Calculated properties

CoGe2 [No. 64], dilute limit of P doping by r2SCAN meta-GGA → heat of solution of P -0.45 eV, heat of solution of P at saturation 0.63 eV, change of volume by one atom of P -3.1 Å³, excess of the heat at saturation over that from the element 1.08 eV
Sr2Ca3LaCu2Zn4Si6 [No. 12], (10-1) face by r2SCAN meta-GGA → surface energy 1.0 J/m2
SrAlSiN3 [No. 9] by PBEsol, at the ground state's structure → estimated depth of Ce³⁺'s 5d level below the conduction band 1.35 eV
K24Mg3AlI32 [No. 225] by r²SCAN+rVV10 → energy of formation -1.5 eV/atom